First-principles data

When NbAuZn (P63/mmc) is calculated with r2SCAN meta-GGA, the calculated VBM–CBM gap is 0.0 eV.